Computed values

HSE06 predicts that a silicon–vacancy defect pair (Si(Al)–Va(Al)) in alpha-Al2O3 (#167) (charge 0, spin 1, about C1 symmetry, nucleus: Al with 6 O at 1.82 to 1.99 Å, 1.94 Å from the atom with the most spin) (remark: the isotropic part lacks core polarization) has an isotropic ²⁷Al hyperfine coupling a of -11.4 MHz and an axial ²⁷Al hyperfine coupling b (A∥ = a + 2b) of 0.62 MHz. r2SCAN+rVV10 gives one rhodium atom on an unsupported 1T-phase ZrS2 monolayer with one sulfur vacancy on the upper side (where it lands from below) a Bader charge of Rh of -0.31 e, a shortest Rh-S distance of 2.29 Å and a shortest Rh-Zr distance of 2.74 Å. r2SCAN on r2SCAN+rVV10 geometries predicts that a surface Ru atom (bonded to H and 9 Ru, and to C of the adsorbate; level with the adsorbate-free surface's top heavy atom) beside reacted thiophene (rearranged) on bare (0001)-oriented ruthenium surface (coverage 0.99 per nm²) (remark: other products may be lower) has a Bader charge of Ru (ground state) of 0.06 e and a Bader charge of Ru (with the core hole, counting its charge) of -0.22 e. PBE0-D3(BJ)//ωB97X-D3(BJ) predicts that gaseous Mo(MeCp)⁻ (septet, anion of: (methylcyclopentadienyl)molybdenum) has an electronic energy of the triplet relative to the septet of 0.66 eV. r2SCAN+rVV10 predicts that the band of the symmetric Ru-C stretch of CH bonded to two C and Ru (one mode per cell) at the reacting site after the step O-H* + RuCp2 → O-Ru(C5H5)* + CpH on (101) surface of α-cristobalite SiO2 with 4.9 Q³ silanols/nm² (1.6 nm² cell) (remark: the product may have lower forms; less sure, as it couples to atoms that were held) has a share of the named motion in the band of 66 %. PBEsol gives Sn at the coincidence boundary between Cu (111) and 3C-SiC (-1-1-1) terminated by C (one solute atom per 0.72 nm², matched at 13:9 surface cells, rotated by 13.9°, SiC strained by -1.4% and -1.4%) (remark: the same calculation in r2SCAN missed its lab check; an idealized interface, with no sites tried inside the SiC; includes a transfer of charge that parted faces wouldn't have) a Rice-Wang change in the work of separation per solute atom (negative if embrittling) (solute on the SiC fracture surface) of -2.40 eV. r2SCAN predicts that a Ga atom (bonded to 4 O; 1.91 Å from the defect) at an O vacancy holding one H (charge +1; as H on metal; the missing O was bonded to 2 In and 1 Ga; nearest metals Ga at 1.9 Å, In at 2.0 Å, In at 2.1 Å, Ga at 3.4 Å and In at 3.6 Å) in In-Ga-O in the amorphous phase (In:Ga at. ratio 2:1) (remark: such values missed their lab check; a learned potential made the glass) has a quadrupole coupling C_Q of ⁷¹Ga of 23.5 MHz and a field-gradient asymmetry η of 0.82. RPBE//rev-vdW-DF2 predicts that *MoF6 → *MoF5 + *F on Mo(110) predosed with boron to 23.2 atoms nm⁻² (1.12 nm² cell) (remark: only an estimate, as no saddle converged; the clean surface's value is doubtful) has an energy of the transition state less that on the clean surface, both relative to the gas of 0.96 eV. HSE06 on r2SCAN geometries gives an O atom (bonded to 2 In, 1 Ga and 1 Zn; 2.76 Å from the defect) at interstitial H (charge +1; as a hydroxyl; nearest metals Zn at 2.3 Å, Ga at 2.4 Å, Zn at 2.4 Å, In at 2.6 Å and Zn at 2.7 Å) in non-crystalline InGaZnO4 formed by cooling at 3 kelvin per picosecond (remark: such values missed their lab check; a learned potential made the glass; the sign means little, as η is near 1) a quadrupole coupling C_Q of ¹⁷O of 1.93 MHz. RPBE//r2SCAN+rVV10 gives the reaction Cr* + 3 Hhfac(g) → Cr vacancy holding 3 H + Cr(hfac)3(g) at a top Cr atom (originally bonded to 5 O) on clean Cr2O3(01-12) (1.32 nm² cell) (remark: r2SCAN+rVV10 missed its lab check on which materials etch) an overall reaction energy per atom removed of -1.55 eV. CCSD(T)//PBE0-D3(BJ) predicts that the gas-phase reaction WO2Cl2 + HF → WO2FCl + HCl (remark: not checked against measurements; the barrier from the reactants' complex may be much higher) has an activation enthalpy at 298 K (one step, from separated reactants) of 45.4 kJ/mol. DD-PBE0 on HSE06 geometries predicts that a vacant hafnium site (Va(Hf)) in o-HfO2 (#29) (charge -3, spin 1/2, about C1 symmetry, nucleus: O with 4 Hf at 2.16 to 2.27 Å and 1 O at 2.20 Å, 2.2 Å from the atom with the most spin) (remark: this charge is never the stable one; the electron may be partly the host's own) has an isotropic ¹⁷O hyperfine coupling a of -51.7 MHz, an axial ¹⁷O hyperfine coupling b (A∥ = a + 2b) of -30.6 MHz, a quadrupole coupling eQVzz/h of ¹⁷O of -2.49 MHz and a net spin on the atom (in its Voronoi cell) of 0.179 electrons.